Compound & Case & Theory & Remark & ΔEb for hole capture, q = 0 (classical, from potential energy curves along the configuration coordinate) [eV] & Marcus barrier for hole capture in charge state 0 [eV] \\
\hline
β-Si₃N₄ & complex of C incorporated on the Si sublattice and Hf incorporated on the Si sublattice, net spin 1 μB at charge +1 and 0 μB at charge 0, in a metastable form at charge 0 & DD-r2SCAN & such barriers missed their lab check, and real ones can be far lower & 0.14 & 0.10 \\